formula  space group  case  functional  workfunction [eV]
CaAu2Zn5 intermetallic  #71  (100) slab, 9.5-Å-thick slab  HSE06  3.7